Calculated properties

Calculations on the surface dissociation step AlH2(CH2CHCH2)* + * → AlH(CH2CHCH2)* + H* on Al/Ir-terminated IrAl(110) with harmonic transition-state theory on rev-vdW-DF2 (remark: this method missed its lab check on barriers; a bond is so stretched that an adsorbate may be little more than its pieces) yield a log10 of the forward rate constant in s⁻¹ (200 °C) of 12.3, a log10 of the forward rate constant in s⁻¹ (300 °C) of 12.4 and a log10 of the forward rate constant in s⁻¹ (400 °C) of 12.6.
Calculations on the reaction Ta(CH3)2(NH2)Cl2* + H* → Ta(CH3)(NH2)Cl2* + CH4* on N-terminated ε-TaN(10-11) with harmonic transition-state theory on r²SCAN+rVV10//rev-vdW-DF2 (remark: the same calculation in rev-vdW-DF2 missed its lab check on barriers) yield a log10 of the forward rate constant in s⁻¹ (200 °C, per site at unit coverages) of -2.5, a log10 of the forward rate constant in s⁻¹ (300 °C, per site at unit coverages) of 0.3, a log10 of the forward rate constant in s⁻¹ (400 °C, per site at unit coverages) of 2.2 and a log10 of the backward rate constant in s⁻¹ (300 °C, per site at unit coverages) of -2.3.
Calculations on the fragmentation of adsorbed SiFN(CH3)2 into N(CH3)2 and SiF adspecies on Si-terminated NiSi2(111) with harmonic transition-state theory on rev-vdW-DF2 (remark: this method missed its lab check on barriers) yield a log10 of the forward rate constant in s⁻¹ (200 °C) of 8.8, a log10 of the forward rate constant in s⁻¹ (300 °C) of 9.7, a log10 of the forward rate constant in s⁻¹ (400 °C) of 10.3 and a log10 of the backward rate constant in s⁻¹ (300 °C, per site at unit coverages) of 10.9.
Calculations on the reaction PF3* → PF2* + F* on Si-terminated MnP-type RhSi(011) (axes b < a < c) with harmonic transition-state theory on r²SCAN+rVV10//rev-vdW-DF2 (remark: the same calculation in rev-vdW-DF2 missed its lab check on barriers) yield a log10 of the forward rate constant in s⁻¹ (200 °C) of 6.6, a log10 of the forward rate constant in s⁻¹ (300 °C) of 7.6, a log10 of the forward rate constant in s⁻¹ (400 °C) of 8.3, a log10 of the backward rate constant in s⁻¹ (300 °C, per site at unit coverages) of 0.1 and a log10 of the reaction probability per collision from the gas (300 °C) of 0.0.
Calculations on the reaction SiH4* + Cl* → SiH3* + HCl* on Si-terminated PtSi(011) (axes b < a < c) with harmonic transition-state theory on rev-vdW-DF2 (remark: this method missed its lab check on barriers; a lower path, on which other bonds change too, may exist) yield a log10 of the forward rate constant in s⁻¹ (200 °C, per site at unit coverages) of -2.2, a log10 of the forward rate constant in s⁻¹ (300 °C, per site at unit coverages) of 0.2, a log10 of the forward rate constant in s⁻¹ (400 °C, per site at unit coverages) of 1.9 and a log10 of the backward rate constant in s⁻¹ (300 °C, per site at unit coverages) of 5.6.
Calculations on the reaction HCN* → CN* + H* on Ru(0001) with harmonic transition-state theory on RPBE//rev-vdW-DF2 yield a log10 of the forward rate constant in s⁻¹ (200 °C) of 7.7, a log10 of the forward rate constant in s⁻¹ (300 °C) of 8.7, a log10 of the forward rate constant in s⁻¹ (400 °C) of 9.5, a log10 of the backward rate constant in s⁻¹ (300 °C, per site at unit coverages) of 6.0 and a log10 of the reaction probability per collision from the gas (300 °C) of 0.0.
With harmonic transition-state theory on rev-vdW-DF2, we obtain for the dissociation of adsorbed CNH into adsorbed CN and H on Ni(111) (remark: this method missed its lab check on barriers) a log10 of the forward rate constant in s⁻¹ (200 °C) of 3.1, a log10 of the forward rate constant in s⁻¹ (300 °C) of 4.8, a log10 of the forward rate constant in s⁻¹ (400 °C) of 6.0 and a log10 of the backward rate constant in s⁻¹ (300 °C, per site at unit coverages) of 5.1.
Calculations on the elementary step SiH2CH3* + * → CH3* + SiH2* on Mo(110) with harmonic transition-state theory on rev-vdW-DF2 (remark: this method missed its lab check on barriers) yield a log10 of the forward rate constant in s⁻¹ (200 °C) of 1.2, a log10 of the forward rate constant in s⁻¹ (300 °C) of 3.1, a log10 of the forward rate constant in s⁻¹ (400 °C) of 4.4 and a log10 of the backward rate constant in s⁻¹ (300 °C, per site at unit coverages) of 2.7.